With r2SCAN+rVV10 shifted to the HSE06 gap, we obtain for SiTe$_2$ (P2$_1$/c, #14) a refractive index nearly perpendicular to (100) at a wavelength of 589 nm of 3.54, a refractive index for 589 nm light polarised parallel to the b-axis of 3.54 and a refractive index at 589 nm at 6° to the c axis of 3.67. Calculations on KPO$_2$NH (R$\bar{3}$, #148) with r2SCAN shifted to the HSE06 gap yield a refractive index at 589 nm (E ⊥ c) of 1.60 and a refractive index along the c axis at 589 nm of 1.62. With r2SCAN+U+rVV10 shifted to the HSE06 gap, we obtain for RbKFeCl$_4$ (P2$_1$, #4) a refractive index for 589 nm light polarised parallel to the b-axis of 1.64, a refractive index nearly perpendicular to (100) at a wavelength of 589 nm of 1.65 and a refractive index at 589 nm at 7° to the c axis of 1.65. With r2SCAN shifted to the HSE06 gap, we obtain for Tm$_2$S$_3$ (Pnma, #62) a real part of the refractive index for E ∥ a at 589 nm of 2.90, a refractive index for 589 nm light polarised parallel to the b-axis of 2.87 and a refractive index along the c axis at 589 nm of 3.00. With r2SCAN shifted to the HSE06 gap, we obtain for NaAcO$_2$ (I4$_1$/amd, #141) a refractive index at 589 nm (E ⊥ c) of 1.86 and a refractive index along the c axis at 589 nm of 1.90. With r2SCAN+rVV10 shifted to the HSE06 gap, we obtain for TlPdAuCl$_6$ (Cm, #8) a n(589 nm) at 42° from the a axis of 1.58, a refractive index for 589 nm light polarised parallel to the b-axis of 1.94 and a refractive index at 589 nm at 44° to the c axis of 2.27. With r2SCAN+rVV10 shifted to the HSE06 gap, we obtain for K$_2$AgMgBr$_5$ (Cmc2$_1$, #36) a real part of the refractive index for E ∥ a at 589 nm of 1.84, a refractive index for 589 nm light polarised parallel to the b-axis of 1.83 and a refractive index along the c axis at 589 nm of 1.82. Calculations on CuZnCoF6 (C2/c) with r2SCAN+U shifted to the HSE06 gap yield a refractive index at 589 nm at 12° to the c axis of 1.58, a refractive index for 589 nm light polarised parallel to the b-axis of 1.58 and a n(589 nm) at 13° from the a axis of 1.62.